DFT results

Ag3PdMg2Gd2 (space group Pn-3m, no. 224) | GGA-PBE | magnetic moment per atom: 0.00 μ_B/atom
Ir2Fe3Y (space group P6/mmm, no. 191) | GGA-PBE | magnetic moment per atom: 0.00 μ_B/atom